Calculated properties

Calculations on Ag₃Cu₂ [P4/mmm] with HSE06 hybrid DFT (remark: doubtful: it includes the strain energy of another functional's geometry) yield an E_f of 0.05 eV per atom. Calculations on La3YNi4O10 [Pm] with DFT (PBEsol) yield an E_f of -2.35 eV per atom. Calculations on AgSnCrSe₃ [Cmcm] with PET-OMat-S (machine-learned potential) yield an E_f of -0.36 eV per atom. With r2SCAN meta-GGA, we obtain for Si8P7N [Cm] an E_f of -0.11 eV per atom. Calculations on Zr₃Ti₂NbNi₉ [Cm] with MACE-MPA-0 (machine-learned potential) yield an E_f of -0.27 eV per atom. With r2SCAN meta-GGA, we obtain for Zr₆CN₂ [P3̄1m] an E_f of -1.15 eV per atom. With DFT (PBEsol), we obtain for HfTiRu6C [F-43m] an E_f of -0.30 eV per atom. With AM05, we obtain for ordered Mg₀.₃₇₅Cd₀.₁₂₅Zn₀.₅O [C2] (remark: doubtful: it includes the strain energy of another functional's geometry) an E_f of -1.81 eV per atom.